At the LAK on r2SCAN geometries level, the nearest metal to an H on metal at an O vacancy holding one H (charge +1) in amorphous InGaZnO4 of low density (4.75 g/cm³) (remark: such values missed their lab check, which had only other elements; a learned potential made the glass; some sites include a lasting rearrangement of the glass) shows a size of the quadrupole coupling C_Q of ¹¹⁵In (mean over 7 sites where that is In) of 262 MHz, a size of the quadrupole coupling C_Q of ¹¹⁵In (lowest of 7 sites where that is In) of 184 MHz, a size of the quadrupole coupling C_Q of ¹¹⁵In (highest of 7 sites where that is In) of 394 MHz and a scatter (1σ) of the size of the quadrupole coupling C_Q of ¹¹⁵In (over 7 sites where that is In) of 70 MHz.